Mn solute at the fcc Rh Σ3 (112)[1-10] STGB, solute concentration per unit boundary area: 1.41 nm⁻² by PBEsol (remark: the same calculation in r2SCAN missed its lab check; the solute's site lies off the boundary plane) → lowest segregation energy E_seg,min with respect to the most stable solute site in bulk Rh (negative if bound) -0.02 eV